* adsorbate-free Cu(111), surface Cu atom (bonded to H and 9 Cu, and to Si of the adsorbate; 0.1 Å above the adsorbate-free surface's top heavy atom; one of 2 alike) beside intact adsorbed SiH3(NiPr2), 1.14 nm⁻² coverage: r2SCAN ΔSCF on r2SCAN+rVV10 geometries (remark: its lab check passed, but had no case like this; at best metastable, as a reacted form is lower) Cu 2p3/2 binding energy (referenced to the Fermi level, calibrated to one measured line) 933.31 eV, XPS chemical shift of Cu 2p3/2 from the substrate component 0.51 eV, initial-state contribution to the Cu 2p3/2 core-level shift relative to the substrate peak 0.71 eV, final-state (screening) contribution to the Cu 2p3/2 binding energy shift from the substrate line -0.20 eV